Computed values

## amorphous InGaO_x (In/Ga = 1/5), Ga atom (bonded to 4 O at 1.85 to 1.94 Å), quenched structure 7, no defects
LAK on r2SCAN geometries results
remark: such values missed their lab check; a learned potential made the glass
quadrupole coupling C_Q of ⁷¹Ga: -16.4 MHz

## amorphous In-Ga-Zn oxide (In:Ga:Zn = 1:4:1), Ga atom (bonded to 4 O; 3.93 Å from the defect) at interstitial H (charge +1; as a hydroxyl; nearest metals Ga at 2.4 Å, Ga at 2.4 Å, Zn at 2.4 Å, Ga at 2.8 Å and Zn at 3.1 Å)
LAK on r2SCAN geometries results
remark: such values missed their lab check; a learned potential made the glass
quadrupole coupling C_Q of ⁷¹Ga: 15.9 MHz

## amorphous GaZnO_x (Ga/Zn = 1/1), Ga atom (bonded to 5 O; 3.86 Å from the defect) at an O vacancy (charge +2; the missing O was bonded to 2 Ga and 1 Zn; nearest metals Zn at 1.8 Å, Ga at 2.0 Å, Ga at 2.4 Å, Ga at 3.0 Å and Zn at 3.2 Å)
HSE06 on r2SCAN geometries results
remark: such values missed their lab check; a learned potential made the glass
quadrupole coupling C_Q of ⁷¹Ga: 18.3 MHz

## amorphous GaZnO_x (Ga/Zn = 5/1), Ga atom (with a share of the trapped electrons; neighbours O at 1.95, 1.97, 2.09 and 2.24 Å; nearest metal Zn at 2.34 Å; 3.68 Å from the defect) at interstitial H (charge -1; as a hydroxyl; nearest metals Zn at 2.5 Å, Ga at 2.5 Å, Zn at 2.6 Å, Ga at 2.8 Å and Ga at 3.0 Å)
LAK on r2SCAN geometries results
remark: such values missed their lab check; a learned potential made the glass; metals trap two of the electrons
quadrupole coupling C_Q of ⁷¹Ga: -30.0 MHz
field-gradient asymmetry η: 0.27

## amorphous multicomponent oxide with In, Ga and Zn cations in a mole ratio of 3:2:1, Ga atom (bonded to 4 O; 2.33 Å from the defect) at interstitial H (charge +1; as a hydroxyl; nearest metals Ga at 2.3 Å, Zn at 2.5 Å, Ga at 2.7 Å, In at 2.7 Å and Ga at 3.0 Å)
DFT (r2SCAN) results
remark: such values missed their lab check; a learned potential made the glass
quadrupole coupling C_Q of ⁷¹Ga: -16.2 MHz
field-gradient asymmetry η: 0.77

## amorphous form of Ga2O3, Ga atom (neighbours O at 1.87, 1.87 and 1.87 Å; H at 1.52 Å; nearest metal Ga at 2.94 Å; 1.52 Å from the defect) at an O vacancy holding one H (charge -1; as H on metal; the missing O was bonded to 3 Ga; nearest metals Ga at 1.6 Å, Ga at 1.9 Å, Ga at 2.1 Å, Ga at 3.2 Å and Ga at 3.4 Å)
HSE06 on r2SCAN geometries results
remark: such values missed their lab check; a learned potential made the glass; metals trap two of the electrons
quadrupole coupling C_Q of ⁷¹Ga: -32.5 MHz
field-gradient asymmetry η: 0.79

## amorphous In-Ga-Zn oxide (In:Ga:Zn = 1:3:2), Ga atom (bonded to 5 O; 3.18 Å from the defect) at an O vacancy with one H 3.9 Å away (charge -1; as H on metal; the missing O was bonded to 1 Ga and 3 Zn; the metals nearest to the vacant site are Ga at 1.6 Å, Zn at 1.6 Å, Ga at 2.0 Å, Ga at 3.2 Å and Ga at 3.3 Å)
DFT (r2SCAN) results
remark: such values missed their lab check; a learned potential made the glass; it may ionize in a larger cell; metals trap two of the electrons, and in HSE06 such forms are almost never as stable as charge +1
quadrupole coupling C_Q of ⁷¹Ga: 17.2 MHz
field-gradient asymmetry η: 0.86

## amorphous Ga-Zn oxide (Ga:Zn = 2:1), Ga atom (bonded to 5 O; 3.45 Å from the defect) at interstitial H (charge +1; as a hydroxyl; nearest metals Ga at 2.4 Å, Ga at 2.5 Å, Zn at 2.5 Å, Ga at 2.6 Å and Ga at 3.4 Å)
HSE06 on r2SCAN geometries results
remark: such values missed their lab check; a learned potential made the glass; includes a lasting rearrangement of the glass
quadrupole coupling C_Q of ⁷¹Ga: 10.0 MHz

## amorphous multicomponent oxide with In, Ga and Zn cations in a mole ratio of 2:1:1, Ga atom (bonded to 5 O at 1.89 to 2.02 Å), quenched structure 8, no defects
r2SCAN with semicore states results
remark: such values missed their lab check; a learned potential made the glass
quadrupole coupling C_Q of ⁷¹Ga: 17.9 MHz

## amorphous multicomponent oxide with In, Ga and Zn cations in a mole ratio of 10:1:1, Ga atom (bonded to 5 O; 3.02 Å from the defect) at an O vacancy (charge +2; the missing O was bonded to 2 In and 1 Zn; nearest metals Zn at 2.2 Å, In at 2.3 Å, In at 2.9 Å, Ga at 3.0 Å and In at 3.6 Å)
HSE06 on r2SCAN geometries results
remark: such values missed their lab check; a learned potential made the glass
quadrupole coupling C_Q of ⁷¹Ga: -10.1 MHz

## amorphous GaZnO_x (Ga/Zn = 1/5), Ga atom (bonded to 4 O; to 5 O without the defect; 2.38 Å from the defect) at an O vacancy (charge +2; the missing O was bonded to 1 Ga and 2 Zn; nearest metals Ga at 2.4 Å, Zn at 2.7 Å, Zn at 2.7 Å, Zn at 2.7 Å and Zn at 2.8 Å)
DFT (r2SCAN) results
remark: such values missed their lab check; a learned potential made the glass
quadrupole coupling C_Q of ⁷¹Ga: 19.5 MHz
field-gradient asymmetry η: 0.38

## amorphous multicomponent oxide with In, Ga and Zn cations in a mole ratio of 2:1:3, Ga atom (bonded to 4 O at 1.81 to 1.90 Å), quenched structure 5, no defects
LAK on r2SCAN geometries results
remark: such values missed their lab check; a learned potential made the glass
quadrupole coupling C_Q of ⁷¹Ga: 19.2 MHz

## amorphous multicomponent oxide with In, Ga and Zn cations in a mole ratio of 1:2:1, Ga atom (bonded to 4 O; 3.77 Å from the defect) at interstitial H (charge +1; as a hydroxyl; nearest metals In at 2.6 Å, Zn at 2.7 Å, In at 2.8 Å, Zn at 2.9 Å and In at 3.0 Å)
LAK on r2SCAN geometries results
remark: such values missed their lab check; a learned potential made the glass
quadrupole coupling C_Q of ⁷¹Ga: 21.9 MHz

## amorphous multicomponent oxide with In, Ga and Zn cations in a mole ratio of 1:1:4, Ga atom (with a share of the trapped electrons; neighbours O at 1.91, 1.91 and 1.93 Å; nearest metal Zn at 2.56 Å; 1.54 Å from the defect) at an O vacancy (charge 0; the missing O was bonded to 1 Ga and 2 Zn; nearest metals Ga at 1.5 Å, Zn at 1.7 Å, Zn at 2.2 Å, Zn at 3.1 Å and Zn at 3.2 Å)
HSE06 on r2SCAN geometries results
remark: such values missed their lab check; a learned potential made the glass
quadrupole coupling C_Q of ⁷¹Ga: -18.8 MHz
field-gradient asymmetry η: 0.45

## amorphous InGaO_x (In/Ga = 2/1), Ga atom (bonded to 4 O; 2.97 Å from the defect) at an O vacancy holding two H (charge 0; as two H on metals; the missing O was bonded to 4 In; nearest metals In at 2.2 Å, In at 2.2 Å, In at 2.3 Å, In at 2.4 Å and Ga at 3.7 Å)
DFT (r2SCAN) results
remark: such values missed their lab check; a learned potential made the glass
quadrupole coupling C_Q of ⁷¹Ga: 14.0 MHz
field-gradient asymmetry η: 0.41

## amorphous multicomponent oxide with In, Ga and Zn cations in a mole ratio of 1:3:6, Ga atom (bonded to 4 O; 3.92 Å from the defect) at an O vacancy (charge 0; the missing O was bonded to 4 Zn; nearest metals Zn at 1.6 Å, Zn at 1.8 Å, Zn at 1.8 Å, Zn at 2.9 Å and Zn at 3.1 Å)
DFT (r2SCAN) results
remark: such values missed their lab check; a learned potential made the glass; the sign means little, as η is near 1
quadrupole coupling C_Q of ⁷¹Ga: -9.6 MHz
field-gradient asymmetry η: 0.95